Calculations on a Si dangling bond (backed by three Si, a centre of the Pb family) near the interface of SiO2 on Si(001) (0.9 Å into the Si from interface 1, total charge 0, reaction: Si• + H2 → Si-H + H) with hybrid DFT (HSE06) (remark: one path at one site in one model; the released atom ends up bonded, not free; the products have a lower arrangement; this method missed its lab check) yield an energy change from the isolated neutral dangling bond and gaseous H2 to the final state of 0.30 eV.